First-principles data

Compound & Space group & Case & Method & Remark & Result \\
\hline
orthorhombic Ni$_{10}$In$_{6}$PbGe$_{10}$(010) surface & Amm2 & - & RPBE & relaxed again to a volume 9% larger than its try's & RPBE adsorption energy of C 4.02 eV; E$_{ads}$ of CH$_{3}$ (RPBE) 1.16 eV; difference in adsorption energy (C minus CH$_{3}$) calculated with the RPBE functional 2.86 eV \\
monoclinic Ba$_{2}$Ru$_{3}$Ga$_{8}$(001) surface & C2/m & slab: large & RPBE & - & RPBE adsorption energy of C 3.04 eV; RPBE adsorption energy of O -1.03 eV; carbon adsorption energy minus oxygen adsorption energy calculated with the RPBE functional 4.07 eV \\
tetragonal KRh$_{2}$As$_{2}$(001) surface & I4/mmm & - & RPBE & - & RPBE adsorption energy of C 5.20 eV; E$_{ads}$ of CH$_{3}$ (RPBE) 1.68 eV; difference in adsorption energy (C minus CH$_{3}$) calculated with the RPBE functional 3.52 eV \\
hexagonal manganese monogermanide(10$\bar{1}$0) surface & P6$_{3}$/mmc & slab: large & RPBE & - & RPBE adsorption energy of C 2.84 eV; RPBE adsorption energy of O 0.09 eV; carbon adsorption energy minus oxygen adsorption energy calculated with the RPBE functional 2.76 eV \\
MoPt2-type VPt$_{2}$(101) surface & - & - & RPBE & - & RPBE adsorption energy of C 1.95 eV; E$_{ads}$ of CH$_{3}$ (RPBE) 0.64 eV; difference in adsorption energy (C minus CH$_{3}$) calculated with the RPBE functional 1.31 eV \\
orthorhombic YNiGa(101) surface & Pnma & - & RPBE & - & RPBE adsorption energy of C 1.76 eV; E$_{ads}$ of CH$_{3}$ (RPBE) 0.35 eV; difference in adsorption energy (C minus CH$_{3}$) calculated with the RPBE functional 1.42 eV \\
tetragonal NiPt$_{2}$Sn$_{6}$(103) surface & I4/mmm & - & RPBE & - & RPBE adsorption energy of C 3.95 eV; E$_{ads}$ of CH$_{3}$ (RPBE) 0.84 eV; difference in adsorption energy (C minus CH$_{3}$) calculated with the RPBE functional 3.11 eV \\
LiMgPdSn-type MnCoNiGa(110) surface & - & slab: large & RPBE & - & RPBE adsorption energy of C 1.55 eV; RPBE adsorption energy of O -0.28 eV; carbon adsorption energy minus oxygen adsorption energy calculated with the RPBE functional 1.83 eV \\